Simulation summary

orthorhombic zinc metasilicate (No. 72) / G0W0+BSE / E_B of the lowest-lying direct exciton: 0.936 eV / n(589 nm) with excitonic effects: 1.573 [observed: ZnSiO3 (amorphous): refractive index 1.65 (at 589 nm)]
monoclinic carbon dioxide (No. 5) / HSE06+BSE / E_B of the lowest-lying direct exciton: 1.751 eV / optical gap (lowest bright exciton): 8.277 eV / n(589 nm) with excitonic effects: 1.716 [observed: CO2 (solid, Pa-3): refractive index 1.41 (at 589 nm)]
RbK2LaCl6 (R3), +4.5% uniaxial strain along [0001] / HSE06+BSE (remark: doubtful) / E_B of the lowest-lying direct exciton: 2.383 eV / optical gap (lowest bright exciton): 5.065 eV / n(589 nm) with excitonic effects: 1.683
orthorhombic calcium peroxide (No. 33), -1% biaxial strain in the (001) plane / HSE06+BSE / E_B of the lowest-lying direct exciton: 2.549 eV / optical gap (lowest bright exciton): 5.115 eV / n(589 nm) with excitonic effects: 1.869 [observed: unstrained CaO2 (tetragonal, I4/mmm): refractive index 1.895 (at 589 nm)]
CsRbTeF6 (P3) / HSE06+BSE / E_B of the lowest-lying direct exciton: 2.147 eV / optical gap (lowest bright exciton): 4.084 eV / n(589 nm) with excitonic effects: 1.688
Zn2TiSnO6 (R3), on the lattice of Zn2TiGeO6 / HSE06+BSE / E_B of the lowest-lying direct exciton: 0.841 eV / optical gap (lowest bright exciton): 4.302 eV / n(589 nm) with excitonic effects: 2.165
scheelite-type CaMoO4 (I41/a), +3% biaxial strain in the (110) plane / HSE06+BSE / E_B of the lowest-lying direct exciton: 1.411 eV / optical gap (lowest bright exciton): 3.767 eV / n(589 nm) with excitonic effects: 2.085 [observed: unstrained CaMoO4 (powellite, I41/a): refractive index 1.97 (at 589 nm, single listed index)]
orthorhombic antimony trioxide (No. 43) / HSE06+BSE / E_B of the lowest-lying direct exciton: 0.872 eV / optical gap (lowest bright exciton): 3.502 eV / n(589 nm) with excitonic effects: 2.180 [observed: Sb2O3 (phase not stated): refractive index 2 (powder, pigment)]